DFT results

At the r2SCAN level, a neutral S vacancy (site 2 of 4) in Hf3ZrS8 [P-3m1] (36-atom cell, from the pure elements) (remark: doubtful: it includes the strain energy of another functional's geometry) shows a formation energy E_f of 4.30 eV.
At the PBE+D4 level, an isolated sheet of SbPO4 [P21/m, No. 11] (2 layers) shows an electron affinity of 2.76 eV.